First-principles data

compound & method & remark & segregation energy from its most stable site in bulk Cu (negative if bound) [eV] \\
\hline
S diffusion along the Σ7 (321)[-111] symmetric tilt grain boundary in fcc Cu & DFT-r2SCAN & this method missed its lab check & -1.09 \\